- NaLuS2 (space group R-3m): PET-OMat-S (machine-learned potential) (remark: without LO-TO splitting) maximum zone-center phonon frequency (no LO-TO splitting) 278 cm-1